the aqueous C₃H₃N₂⁻ ion (singlet; ligand, in any protonation state: pyrazole) was studied in ωB97M-V/SMD//B3LYP-D4 with 12 explicit outer waters, where its mean total intrinsic atomic orbital charge on the outer waters equals -0.35 e.
a stack of α-In2Se3 (fourfold side down), α-In2Se3 (fourfold side down) and α-In2Se3 (fourfold side up) (bottom to top) in AbBcA BaAcB AcBbA stacking (bottom-up stacking notation, uppercase anions) was studied in r2SCAN+rVV10 (remark: not checked against measurements; rough, as the gap is nearly or fully closed), where its share of the conduction band minimum on layer 2 from the bottom equals 8 % and its share of the conduction band minimum on layer 3 from the bottom equals 1 %.
A Zn atom (bonded to 4 O; 3.48 Å from the defect) at an O vacancy (charge +2; the missing O was bonded to 1 Ga and 2 Zn; nearest metals Ga at 1.8 Å, Zn at 2.1 Å, Zn at 2.2 Å, Ga at 3.2 Å and Zn at 3.5 Å) in Ga-Zn-O in the amorphous phase (Ga:Zn at. ratio 1:1) was studied in HSE06 on r2SCAN geometries (remark: such values missed their lab check; a learned potential made the glass), where its quadrupole coupling C_Q of ⁶⁷Zn equals -20.8 MHz.
the gas-phase dissociative electron attachment e⁻ + furan → C4H3O⁻ (SMILES [c]1ccoc1) + H was studied in PBE0-D3(BJ)//ωB97X-D3(BJ) (remark: not checked against measurements), where its thermochemical threshold energy at 0 K equals 3.53 eV.
the reaction NbH3Cp2(g) + 43/12 SiH2I2(g) → NbSi2(s) + 19/12 SiI4(g) + 10/3 CH3CCH(g) + 3 H2(g) + 5/6 HI(g) was studied in rev-vdW-DF2 (remark: this method missed its lab check, putting depositions too far uphill), where its electronic reaction energy equals 3.85 eV, its reaction free energy with each gas at 1 bar (200 °C) equals 0.93 eV, its reaction free energy with each gas at 1 bar (300 °C) equals 0.34 eV and its reaction free energy with each gas at 1 bar (400 °C) equals -0.24 eV.
Zr2Si (space group I4/mcm) ((100) top surface, current in that plane and perpendicular to [001], single crystal with fully diffuse surfaces) was studied in r2SCAN + a Boltzmann size-effect model (remark: not checked against measurements; its bulk resistivity comes from a calculation that missed its lab check), where its square-wire resistivity at 295 K (5 nm wide) equals 91.1 μΩ cm, its square-wire resistivity at 295 K (10 nm wide) equals 60.7 μΩ cm and its square-wire resistivity at 295 K (20 nm wide) equals 45.4 μΩ cm.
An Al-for-Zn substitution neighboring an O interstitial in GaInO₄Zn (space group P2/m) (Ga and Zn ordered in rows, charge 0, spin 1/2, about C1 symmetry, nucleus: Ga with 4 O at 1.82 to 1.91 Å, 3.43 Å from the atom with the most spin) was studied in DD-PBE0 on HSE06 geometries (remark: this charge is never the stable one; the isotropic part lacks core polarization), where its isotropic ⁶⁹Ga hyperfine coupling a equals -40.6 MHz and its axial ⁶⁹Ga hyperfine coupling b (A∥ = a + 2b) equals 3.31 MHz.
A C atom (in a molecule with no bond to the surface; bonded to 2 H, C and Ru; one of 2 alike) of intact adsorbed (2,4-dimethylpentadienyl)(ethylcyclopentadienyl)ruthenium on SiO₂ (amorphous, 4.1 surface OH per nm²) (areal coverage of 0.69 per square nanometer) was studied in r2SCAN ΔSCF on r2SCAN+rVV10 geometries (remark: not checked against measurements; one small patch, and a learned potential made the glass; the surface is metastable, as it has a lower form), where its core-level C 1s binding-energy shift (relative to C bonded to 2 H, C and Ru in gaseous Ru(EtCp)(dmpd)) equals 0.20 eV, its initial-state part of the C 1s shift (relative to C bonded to 2 H, C and Ru in gaseous Ru(EtCp)(dmpd)) equals 0.79 eV and its final-state (screening) part of the C 1s shift (relative to C bonded to 2 H, C and Ru in gaseous Ru(EtCp)(dmpd)) equals -0.59 eV.
Within rev-vdW-DF2, the cyclo[C(CH₂CH₂)CHCHCHCH] surface species on molybdenum (110) is found to have a shortest bond from adsorbate C to surface Mo of 2.24 Å, a shortest bond from adsorbate H to surface Mo of 2.12 Å and a longest C-C bond length within the adsorbate of 1.54 Å.
Within scalar-relativistic r2SCAN, an isolated pair of neutral V and In atoms (lowest electronic state found, the interaction energy over the bare nuclei's repulsion) (remark: not checked against measurements) is found to have a screening function (0.25 Å apart) of 0.177, a screening function (0.3 Å apart) of 0.137, a screening function (0.35 Å apart) of 0.107, a screening function (0.4 Å apart) of 0.0859, a screening function (0.45 Å apart) of 0.0698 and a screening function (0.5 Å apart) of 0.0576.
Within r2SCAN-D4/SMD//B3LYP-D4, Ge–O hydrolysis (cluster: Ge(OGeH₃)(OH)₂-OGeH₃, model for: GeO₂, reagent and solvent: water) (associative reaction in pure water with 3 more waters included explicitly) (remark: this method missed its lab check) is found to have a Gibbs energy barrier at 25 °C (largest rise from the reactants or any minimum reached first) of 47.1 kJ/mol and a log10 of the Eyring rate per bond in s⁻¹ (25 °C, in pure water) of 4.5.
A Zn-for-W substitution in 2H-S₂W was studied in G0W0@r2SCAN + r2SCAN+rVV10 relaxation energies (remark: a lower state may be missing; not converged with the cell's size; not checked against measurements), where its transition level above valence band (0/-1) equals 0.28 eV.
Within r²SCAN, O-deficient orthorhombic Pca2_1 ZrO₂ with uncompensated vacancies on 3.12% of the O sites (monodomain (111) epilayer, biaxial strain ε∥ = 0%, Zr₃₂O₆₂ cell, longest lattice axis as 1, direction of P from the fluorite parent as 3) (remark: not checked against measurements) is found to have an elastic constant C11 of 355 GPa, an elastic constant C22 of 371 GPa, an elastic constant C33 of 345 GPa, an elastic constant C23 of 118 GPa, an elastic constant C13 of 103 GPa and an elastic constant C12 of 140 GPa.
the gas-phase reaction CoCp(CO)2 + Si(CH3)(OSiH3)3 → Co(CH3)(CO)2 + Si(OSiH3)3(cyclo[CHCHCHCHCH]) (second reactant: a molecular model of a methyl; surface modeled: a low-k organosilicate) was studied in r2SCAN-D4//ωB97X-D3(BJ) (remark: not checked against measurements), where its transition-state enthalpy at 298 K (relative to the separated reactants, singlet path, step 1 of 2) equals 209.3 kJ/mol.
Within PBEsol on HSE06 geometries, an oxygen–zinc divacancy in OZn (charge +1, spin 1/2, about C1 symmetry, nucleus: Zn with 4 O at 1.93 to 2.00 Å, 2.0 Å from the atom with the most spin, the lower in isotropic coupling's size of 2 such) is found to have a quadrupole coupling eQVzz/h of ⁶⁷Zn of 12.6 MHz and a net spin on the atom (in its Voronoi cell) of 0.013 electrons.
Within r2SCAN+rVV10, the reaction Ru(tmm)(CO)3 → Ru(tmm)(CO)2* + CO* (Ru(tmm)(CO)3 = tricarbonyl(trimethylenemethane)ruthenium) at a full inhibitor layer of butylphosphonic acid (bound by BuPO3H2 → PC4H10O3* + ½ H2; 5.4 per nm²) on clean W(110) (1.48 nm² of surface per supercell) (remark: not checked against measurements; from a constrained structure, not a true saddle; the inhibitors move aside, over an unknown barrier) is found to have a transition-state energy (relative to the separated reactants) of 7.82 eV, an activation barrier (from the adsorbed state) of 8.31 eV and a shift of the transition-state energy by the inhibitor (inhibited less uninhibited surface, each at its best site) of 13.55 eV.
C2H6 adsorbed on Si-terminated ZrSi2(021) (axes c < a < b) was studied in optB88-vdW//rev-vdW-DF2 (remark: the same calculation in rev-vdW-DF2 missed its lab check), where its adsorption energy (negative if bound) equals -0.26 eV and its formation energy (against CH4(g) and H2(g)) equals 0.45 eV.
Within ωB97M-V//ωB97X-D3(BJ), gaseous SiCl(NMe2) (name: chloro(dimethylamido)silicon) is found to have a ground-state spin multiplicity of 1.
Within ωB97M-V//ωB97X-D3(BJ), gaseous Al(SiH3)Cl (name: chloro(silyl)aluminium) is found to have a root-mean-square radius of the orbital emptied by vertical ionization of 2.0 Å.
the gas-phase electron–NiFCl collision process yielding the NiF⁺ fragment ion, a neutral Cl atom and 2 free electrons was studied in CCSD(T)//ωB97X-D3(BJ) (remark: not checked against measurements), where its thermochemical threshold energy at 0 K equals 13.42 eV.
Zn(C₂H₅)Cl(a) → Zn(C₂H₅)(a) + Cl(a) on the Ir(111) facet was studied in RPBE//rev-vdW-DF2, where its energy of the transition state relative to the gas-phase reactant equals -0.54 eV.
an O vacancy near the interface of amorphous HfO2 on amorphous InGaZnO4 (1.0 Å into the amorphous InGaZnO4 from interface 1, total charge +1, reaction: H in the O vacancy → the vacancy + H on a nearby anion) was studied in r2SCAN + harmonic transition-state theory (remark: one path at one site in one model; may include a change elsewhere in the stack; the products have a lower arrangement; only H's modes are counted; no tunnelling; not checked against measurements), where its kinetic isotope effect on the reverse rate, hydrogen over deuterium (at 125 °C) equals 5.2 and its kinetic isotope effect on the reverse rate, hydrogen over deuterium (at 400 °C) equals 2.6.
a Si dangling bond (backed by two N and one O) with As in place of the Si near the interface of SiO2 on Si3N4 (distance from interface 2 into the amorphous Si₃N₄: 0.7 Å) was studied in HISS (remark: one site in one model; shallow levels aren't counted), where its stable charge with the Fermi level at the VBM of amorphous Si3N4 equals 0.00 e and its stable charge with the Fermi level at the CBM of amorphous Si3N4 equals -2 e.
gaseous AlCl2(OSiH3)⁺ (doublet, cation of: dichloro(siloxo)aluminium) was studied in ωB97X-D3(BJ), where its Al-Cl distance (center to ligand) equals 2.035 Å, its Al-O distance equals 1.770 Å, its Cl-Al-Cl angle equals 135 degrees, its smallest Cl-Al-O angle equals 112 degrees and its largest Cl-Al-O angle equals 113 degrees.